First-principles data

formula, case, theory, Sn-Cl distance at the transition state (a bond that the reaction forms) [Å], O-H distance at the transition state (a bond that the reaction forms) [Å], scissile Cl–H bond length in the transition structure [Å], lower bound on the wavenumber of the unstable (imaginary) mode at the TS [1/cm]
α-cristobalite SiO2(101) surface with 4.9 single silanols/nm², "etch step (*O)3SnF + HCl(g) → (*O)2SnClF···*OH (HCl adding across the Sn-O back bond; Sn in place of the reacting Si atom), 1.63 nm² cell", r2SCAN+rVV10, 2.68, 1.47, 1.40, 269